{"compound": "AlB₂N₃", "space_group": "No. 186", "system": "+1% biaxial strain in the (0001) plane", "method": "DFT-LDA", "calculated smallest direct gap [eV]": 5.073}
{"compound": "Cr2I2ClBr3", "system": "sheet, +1% biaxial strain in its plane", "method": "DFT (PBE)", "largest local magnetic moment (spin contribution) [μ_B]": 2.801, "E_strain [meV/atom]": 0.759, "average in-plane stress (tensile positive) [N/m]": 0.375}
{"compound": "tungsten molybdenum sulfide (WMo₃S₈)", "space_group": "No. 44", "method": "PBE+D3(BJ)", "formation enthalpy [eV per atom]": -0.99}
{"compound": "BeMg3Hg3S7", "space_group": "R3m", "system": "+1% biaxial strain in the (0001) plane", "method": "PET-OMAD-S (machine-learned potential)", "E_strain [meV/atom]": 1.183, "half-trace of the in-plane stress tensor (compression negative) [GPa]": 0.840}
{"compound": "antiperovskite Mn3PdN", "space_group": "Pm-3m", "method": "DFT (PBEsol)", "remark": "not the ground state", "magnetic moment [μB per atom]": 1.74}
{"compound": "WC-type NbN", "space_group": "No. 187", "system": "on the lattice of WN", "method": "DFT (PBE)", "average distance from each atom to its closest neighbor [Å]": 2.205, "mean bond length between the Nb site and its 6 nearest neighbours [Å]": 2.205}
{"compound": "lead bismuth tantalum oxide (Pb₂BiTaO₆)", "space_group": "No. 38", "system": "+0.8% biaxial strain in the (001) plane", "method": "DFT (PBE)", "average electron effective mass [mₑ]": 0.60}
{"compound": "SnHfO4", "space_group": "P-421m", "system": "-3% uniaxial strain along [110]", "method": "r2SCAN meta-GGA", "average transverse strain [%]": 0.504}
{"compound": "Mo3Fe3Sn2", "space_group": "Amm2", "system": "+1.2% uniaxial strain along [001]", "method": "DFT (PBEsol)", "d_max from Sn to its first coordination shell [Å]": 2.968, "average transverse strain [%]": -0.373}
{"compound": "indium gallium zinc oxide (InGaZnO₄)", "space_group": "No. 160", "system": "+1.5% biaxial strain in the (0001) plane", "method": "DFT (PBE)", "ε⊥ (normal to the (0001) plane) [%]": -1.425}
{"compound": "Zr3Co8Al", "space_group": "R3m", "method": "DFT (PBE)", "remark": "doubtful", "magnetic moment [μB per atom]": 0.43}
{"compound": "sodium lanthanum lead oxide (NaLaPb₂O₆)", "space_group": "No. 121", "method": "mBJ", "direction-averaged hole mass mh (harmonic mean) [mₑ]": 0.737}